compound  symmetry  theory  result
KAg  R-3m  r²SCAN+rVV10  barrier height for layer gliding 0.28 meV/Å^2; energy barrier for interlayer sliding at the more resistant gap if two exist 0.28 meV/Å^2
B2SeS  R3m  rev-vdW-DF2  barrier height for layer gliding 1.21 meV/Å^2; energy barrier for interlayer sliding at the more resistant gap if two exist 1.21 meV/Å^2
Y2GeCl2  R-3m  r²SCAN+rVV10  barrier height for layer gliding 1.82 meV/Å^2
Ti2BBr2  R-3m  rev-vdW-DF2  barrier height for layer gliding 1.08 meV/Å^2; energy barrier for interlayer sliding at the more resistant gap if two exist 1.08 meV/Å^2